Within DFT-r2SCAN, the point defect V_Ru⁰ in La₂RuPd (Fm-3m, #225) (32 atoms/cell) is found to have a mean outward shift of the defect site's first shell of neighbours of 0.054 Å and a largest shift of a host atom of 0.054 Å. The point defect V_N⁰ (4-fold site) in ordered Sc₀.₅Al₀.₅N (Pmc2₁, #26) (32 atoms/cell) was studied in DFT-PBEsol, where its mean outward shift of the defect site's first shell of neighbours equals 0.017 Å and its largest shift of a host atom equals 0.287 Å. The point defect Se_Pt⁰ in PtSeTe (P2₁/m, #11) (24 atoms/cell) was studied in DFT-PBEsol, where its mean outward shift of the defect site's first shell of neighbours equals 0.173 Å and its largest shift of a host atom equals 0.321 Å. Within DFT-r2SCAN, the point defect Te_Se⁰ (site 2 of 3) in ordered Cd₀.₂Hg₀.₈Se₀.₆Te₀.₄ (Cm, #8) (30 atoms/cell) is found to have a mean outward shift of the defect site's first shell of neighbours of 0.121 Å and a largest shift of a host atom of 0.133 Å. The point defect Pt_Y⁰ in YRhPt (Imma, #74) (36 atoms/cell) was studied in DFT-r2SCAN, where its mean outward shift of the defect site's first shell of neighbours equals -0.060 Å and its largest shift of a host atom equals 0.447 Å. Within DFT-r2SCAN, a neutral In vacancy in SrInGeH (P3m1) (36-atom cell) is found to have a mean outward shift of the defect site's first shell of neighbours of 0.240 Å and a largest shift of a host atom of 0.240 Å. A neutral Mg-on-Sr antisite (14-fold site) in Sr3Mg4Au4 (Immm) (33-atom cell) was studied in DFT-r2SCAN, where its mean outward shift of the defect site's first shell of neighbours equals -0.088 Å and its largest shift of a host atom equals 0.277 Å. Within r2SCAN+D3(BJ), the point defect S_Pt⁰ in VPtS₄ (C2/m, #12) (36 atoms/cell) is found to have a mean outward shift of the defect site's first shell of neighbours of -0.028 Å and a largest shift of a host atom of 0.147 Å. The point defect V_Sc⁰ in Sc₂IrAl (P4/mmm, #123) (32 atoms/cell) was studied in DFT-r2SCAN, where its mean outward shift of the defect site's first shell of neighbours equals -0.078 Å and its largest shift of a host atom equals 0.554 Å. Within DFT-r2SCAN, the point defect Rh_In⁰ in IrRhIn₂ (P4/mmm, #123) (32 atoms/cell) is found to have a mean outward shift of the defect site's first shell of neighbours of -0.027 Å and a largest shift of a host atom of 0.107 Å. The point defect V_S⁰ (next to 3 Co and 1 Mg) in ordered Mg₀.₅Zn₀.₅Co₂S₄ (F-43m, #216) (28 atoms/cell) was studied in DFT-r2SCAN, where its mean outward shift of the defect site's first shell of neighbours equals -0.102 Å and its largest shift of a host atom equals 0.418 Å. Within DFT-r2SCAN, the point defect V_Br⁰ in Fr₂PdBr₆ (Fm-3m, #225) (36 atoms/cell) is found to have a mean outward shift of the defect site's first shell of neighbours of 0.111 Å and a largest shift of a host atom of 0.230 Å. Within DFT-r2SCAN, a neutral Te vacancy in Pb2SeTe (P4/nmm) (32-atom cell) is found to have a mean outward shift of the defect site's first shell of neighbours of -0.112 Å and a largest shift of a host atom of 0.346 Å. Within DFT-r2SCAN, the point defect V_Rh⁰ in HfRh₂Al₅ (I4/mmm, #139) (40 atoms/cell) is found to have a mean outward shift of the defect site's first shell of neighbours of -0.034 Å and a largest shift of a host atom of 0.126 Å. Within DFT-r2SCAN, the point defect Mn_Cu⁰ in TlCuMnSe₂ (I-4m2, #119) (25 atoms/cell) (remark: not the ground state) is found to have a mean outward shift of the defect site's first shell of neighbours of 0.070 Å and a largest shift of a host atom of 0.103 Å. Within r2SCAN+rVV10, the point defect V_Zr⁰ in ZrMoS₂Te₂ (P3m1, #156) (24 atoms/cell) is found to have a mean outward shift of the defect site's first shell of neighbours of -0.049 Å and a largest shift of a host atom of 0.211 Å. Within r2SCAN+rVV10, a neutral Ge vacancy (next to 3 Te) in Ge2Bi2STe4 (R3m) (36-atom cell) is found to have a mean outward shift of the defect site's first shell of neighbours of 0.039 Å and a largest shift of a host atom of 0.529 Å. The point defect As_P⁰ (site 5 of 6) in ordered NbAs₀.₂₅P₀.₇₅ (Cm, #8) (32 atoms/cell) was studied in DFT-r2SCAN, where its mean outward shift of the defect site's first shell of neighbours equals 0.042 Å and its largest shift of a host atom equals 0.044 Å. Within DFT-r2SCAN, a neutral Al-on-Mg antisite in MgNi2Al (Fm-3m) (32-atom cell) is found to have a mean outward shift of the defect site's first shell of neighbours of -0.068 Å and a largest shift of a host atom of 0.068 Å. Within DFT-r2SCAN, a neutral Ni vacancy in TaNi4P2 (P42/mnm) (28-atom cell) is found to have a mean outward shift of the defect site's first shell of neighbours of -0.052 Å and a largest shift of a host atom of 0.154 Å. Within DFT-r2SCAN, the point defect Nb_W⁰ (next to 1 Mo, 4 Nb, 3 Ta and 6 W) in ordered Ta₀.₂₅Nb₀.₇₅W₀.₇₅Mo₀.₂₅ (R3m, #160) (32 atoms/cell) is found to have a mean outward shift of the defect site's first shell of neighbours of 0.014 Å and a largest shift of a host atom of 0.023 Å. The point defect Lu_Pb⁰ in LuPb₂SbO₆ (C2/m, #12) (30 atoms/cell) was studied in DFT-r2SCAN, where its mean outward shift of the defect site's first shell of neighbours equals -0.364 Å and its largest shift of a host atom equals 0.500 Å. Within DFT-r2SCAN, the point defect Sn_In⁰ (site 3 of 4) in In₉Sn₂Bi (P4/mmm, #123) (24 atoms/cell) is found to have a mean outward shift of the defect site's first shell of neighbours of -0.006 Å and a largest shift of a host atom of 0.031 Å. A neutral Hf-on-Zr antisite (site 2 of 3) in HfZrCN (P3m1) (36-atom cell) was studied in DFT-r2SCAN, where its mean outward shift of the defect site's first shell of neighbours equals -0.020 Å and its largest shift of a host atom equals 0.024 Å. The point defect V_Mo⁰ (next to 2 S and 4 Se) in NbMo₃S₃Se₅ (Cm, #8) (24 atoms/cell) was studied in r2SCAN+rVV10, where its mean outward shift of the defect site's first shell of neighbours equals 0.052 Å and its largest shift of a host atom equals 0.469 Å. A neutral Se-on-Cl antisite in EuSeO3Cl (Pnma) (24-atom cell) was studied in DFT-PBEsol, where its mean outward shift of the defect site's first shell of neighbours equals 0.088 Å and its largest shift of a host atom equals 0.117 Å. The point defect V_N⁰ (next to 4 Ga) in Ga₅AlN₆ (C222, #21) (24 atoms/cell) was studied in DFT-r2SCAN, where its mean outward shift of the defect site's first shell of neighbours equals -0.064 Å and its largest shift of a host atom equals 0.089 Å. The point defect V_C⁰ in Hf₄Cr₂CN₅ (P-3m1, #164) (48 atoms/cell) was studied in DFT-r2SCAN, where its mean outward shift of the defect site's first shell of neighbours equals 0.048 Å and its largest shift of a host atom equals 0.051 Å. Within DFT-r2SCAN, a neutral B vacancy in Ca3BPO3 (P63/mmc) (48-atom cell) is found to have a mean outward shift of the defect site's first shell of neighbours of 0.055 Å and a largest shift of a host atom of 0.228 Å. Within DFT-r2SCAN, a neutral In-on-Rh antisite (site 1 of 3) in Ca2Rh4InGa3 (P-4m2) (30-atom cell) is found to have a mean outward shift of the defect site's first shell of neighbours of 0.216 Å and a largest shift of a host atom of 0.233 Å. The point defect V_N⁰ (site 2 of 7) in InGa₂Al₄N₇ (R3m, #160) (42 atoms/cell) was studied in DFT-r2SCAN, where its mean outward shift of the defect site's first shell of neighbours equals 0.026 Å and its largest shift of a host atom equals 0.057 Å. A neutral Ga-on-Al antisite in InGa2AlP4 (Pmm2) (32-atom cell) was studied in DFT-PBEsol, where its mean outward shift of the defect site's first shell of neighbours equals -0.003 Å and its largest shift of a host atom equals 0.004 Å.